Calculated properties

Compound & Space group & Functional & Formation energy [eV/atom] \\
\hline
Li2CuTaO4 & P2_1/c, No. 14 & r2SCAN & -2.35 \\
CsAu4 & P6_3/mmc, No. 194 & r2SCAN+rVV10 & -0.08 \\